KLaTe$_2$ [Fd$\bar{3}$m] / DFT (PBE) / calculated VBM–CBM gap 1.58 eV
YF$_3$ [Pm$\bar{3}$m] / DFT (PBE) / D$_{calc}$ 2.88 g/cm³ / cohesive energy of the solid 6.03 eV per atom; vs experiment: YF3 (Pnma): cohesive energy = 6.14 eV per atom (heats of formation); YF3 (orthorhombic YF3 type, Pnma): density = 5.069 g/cm³ (X-ray density, X-ray diffraction)
Rb$_2$OsAs$_2$ [Ibam] / r2SCAN meta-GGA / formation energy from the elements -0.32 eV per atom
KScS$_2$ [P6$_3$/mmc] / r2SCAN+rVV10 / shear modulus G 35.3 GPa / E-modulus 87.4 GPa
GdPt$_2$Pb [P6$_3$/mmc] / DFT (PBE) / cell volume per atom 21.9 Å³ per atom
Sr$_2$MgP$_2$ [P2$_1$/c], gap: HSE06, wavelength: 589, thickness: 500 / r2SCAN+rVV10 with independent particles and HSE06's gap, at long wavelengths / independent-particle refractive index in the long-wavelength limit 2.64 / static birefringence Δn (IPA) 0.062
NaYbS$_2$ [R$\bar{3}$m] / r2SCAN meta-GGA / compression modulus 48 GPa
Gd$_3$CdC [Pm$\bar{3}$m] / r2SCAN meta-GGA / cell volume per atom 24.7 Å³ per atom
Li4Br3Cl [R-3m] / r2SCANh / formation energy from the elements -1.84 eV per atom
breithauptite (NiSb) [P63/mmc] / DFT (PBE) / calculated VBM–CBM gap 0.00 eV
Ba$_3$Mg$_4$Cd$_2$Sb$_6$ [P$\bar{3}$m1] / DFT (PBE) / cell volume per atom 33.0 Å³ per atom
Mo$_2$Al$_3$ [P$\bar{3}$m1] / r2SCAN meta-GGA / D$_{calc}$ 5.08 g/cm³ / energy above the convex hull of competing phases 324 meV atom⁻¹ / cohesive energy of the solid 4.43 eV per atom / total density of states (TDOS) at E$_F$ 0.34 per eV per atom
CoGe$_3$Se$_8$ [P$\bar{3}$m1] / r2SCAN+rVV10 / formation energy from the elements -0.22 eV per atom
NaHf2N3 [Cmc21] / r2SCAN meta-GGA / D$_{calc}$ 7.41 g/cm³ / cohesive energy of the solid 6.20 eV per atom
PtIrO$_4$ [P2/m] / r2SCAN meta-GGA / formation energy from the elements -0.76 eV per atom
EuZrSiO$_5$ [C2/c] / r2SCAN meta-GGA / calculated smallest direct gap 0.58 eV
Pb$_5$V$_2$O$_{10}$ [P1] / DFT (PBE) / cell volume per atom 19.7 Å³ per atom
GdAu3 [Fm-3m] / DFT (PBE) / D$_{calc}$ 14.81 g/cm³ / energy above the convex hull of competing phases 40 meV atom⁻¹ / cohesive energy of the solid 3.87 eV per atom / total density of states (TDOS) at E$_F$ 0.45 per eV per atom
Ca$_2$BN$_2$(N$_3$) [R$\bar{3}$m] / r2SCAN+rVV10 / formation energy from the elements -0.89 eV per atom
Co$_2$TeO$_6$ [P2$_1$2$_1$2] / r2SCAN meta-GGA / largest atomic magnetic moment 2.89 μ_B / μ$_{0M}$ 0.00 T / ferromagnetic stabilization energy relative to the lowest competing magnetic order -64 meV per magnetic atom
ZrTaN$_3$ [R$\bar{3}$] / r2SCAN meta-GGA / magnetic moment 0.00 μ_B/atom
KMnFeP$_2$ [Cmme] / r2SCAN+rVV10 / calculated smallest direct gap 0.73 eV
NbWC$_2$ [Pnma] / DFT (PBE) / formation energy from the elements -0.14 eV per atom
Hg$_2$SiO$_4$ [I4$_1$/a] / r2SCAN+U / D$_{calc}$ 6.60 g/cm³ / energy above the convex hull of competing phases 55 meV atom⁻¹
ThGeO$_4$ [I4$_1$/a] / DFT (PBEsol) / formation energy from the elements -2.83 eV per atom
MoB2O6 [Pmn21] / PET-MAD, Reuss's bound at 300 K (on a structure that the potential relaxed and DFT didn't) / Reuss bulk modulus at room temperature from a machine-learning interatomic potential 10 GPa
K$_2$MnO$_4$ [Pnma] / r2SCAN+U / D$_{calc}$ 2.86 g/cm³ / energy above the convex hull of competing phases -6 meV atom⁻¹; vs experiment: density = 2.8 g/cm³ (296 K)
Ce$_{12}$Ni$_2$Sn$_3$ [I4/mmm] / r2SCAN meta-GGA / magnetic moment 0.98 μ_B/atom
Li$_2$PtAs$_2$ [P2$_1$/c] / HSE06 hybrid DFT / calculated VBM–CBM gap 0.19 eV
Cs2AuBrF8 [Immm] / r2SCAN+rVV10 / D$_{calc}$ 5.29 g/cm³ / energy above the convex hull of competing phases -3 meV atom⁻¹ / cohesive energy of the solid 3.06 eV per atom
YRu$_2$B$_2$ [Fddd] / r2SCAN meta-GGA / D$_{calc}$ 7.28 g/cm³ / energy above the convex hull of competing phases -47 meV atom⁻¹ / cohesive energy of the solid 6.44 eV per atom / total density of states (TDOS) at E$_F$ 0.26 per eV per atom
Li2LuBe2As3 [R-3m] / r2SCAN+rVV10 / D$_{calc}$ 5.44 g/cm³ / cohesive energy of the solid 3.80 eV per atom